Calculated properties

When cleavage along a (111) plane doped with Pt at Rh sites in Rh (space group Fm-3m, #225) (platinum sheet concentration 4.0/nm², equivalent to 1 in every 4 primitive planar cells, neutral supercell, to be split at an interlayer distance of 2.19 Å, Pt in the still intact crystal) is calculated with DFT-r2SCAN (remark: r2SCAN probably overstates the clean faces' magnetism; estimated from the stress that remains), the expansion normal to the sheet is 0.03 Å.
We ran DFT-r2SCAN on decohesion at a (111) layer of interstitial hydrogen atoms in Al (space group Fm-3m, #225) (hydrogen sheet concentration 1.61/nm², equivalent to 1 in every 9 primitive planar cells, neutral supercell, to be split at an interlayer distance of 2.30 Å, H in the still intact crystal) (remark: estimated from the stress that remains) and found that its expansion normal to the sheet is 0.06 Å.